DFT results

According to DFT (r2SCAN), tetragonal SrIn2Ga2 (space group I4/mmm, #139) has a quadrupole coupling size (In) of 53.2 MHz, a highest NQR line (In) of 8.87 MHz, a field gradient Vzz (Ga) of -5.39 ×10²¹ V/m², a field gradient's asymmetry (Ga) of 0.00, a quadrupole coupling size (Ga) of 22.3 MHz and a highest NQR line (Ga) of 11.1 MHz.

At the r2SCAN+rVV10 level, 1T-rhodium ditelluride shows a permittivity at 633 nm (ε1) of -0.02 and a permittivity at 633 nm (ε2) of 21.

At the DFT (r2SCAN) level, tetragonal VPt2Zn (space group I4/mmm, #139) shows a largest spin moment within a sphere of 1.82 μB.

According to DFT (r2SCAN), LaAg4Sn (space group F-43m) has a computed band gap of 0.0 eV.

According to DFT (r2SCAN), TiPd4In3 (space group P4/mmm) has a permittivity at 633 nm (ε1) of 1.6 and a permittivity at 633 nm (ε2) of 28.

At the DFT (r2SCAN) level, orthorhombic Y6RhS4 (space group Cmcm, #63) shows an elastic constant (C11) of 149 GPa, an elastic constant (C12) of 69.1 GPa, an elastic constant (C13) of 46.5 GPa, an elastic constant (C22) of 126 GPa, an elastic constant (C23) of 54.5 GPa and an elastic constant (C33) of 149 GPa.

According to DFT (r2SCAN), tetragonal LaCo2SnSb (space group P4/nmm, #129) has a largest spin moment within a sphere of 1.18 μB.

According to DFT (r2SCAN), tetragonal SrAu4Al4 (space group I4/m, #87) has an interband ε2 (0.5 eV) of 24, an interband ε2 (0.75 eV) of 21, an interband ε2 (1 eV) of 26, an interband ε2 (1.25 eV) of 25, an interband ε2 (1.5 eV) of 26 and an interband ε2 (2 eV) of 30.